Computed values

With r²SCAN, we obtain for Y3Sc4N7 (R3m) an average volume per atom of 12.8 Å3/atom.